## hexagonal BaZrTe$_3$ (P6$_3$/mmc)
revPBE results
density of states within about 0.2 eV of the Fermi energy: 0.390 states/eV per atom

## rhombohedral zinc germanium nitride (R3m), at 10 GPa
GGA-PBEsol results
frequency of the lowest Γ-point optical mode (negative values denote imaginary frequencies): 112.7 1/cm

## tetragonal AgCuIn$_4$ (I422), +3% uniaxial strain along [001]
GGA-PBEsol results
remark: without LO-TO splitting
top zone-centre optical mode: 172 1/cm

## trigonal Ga$_3$Al$_3$As$_5$Bi (P3m1)
GGA-PBE results
calculated bandgap energy: 0.0 eV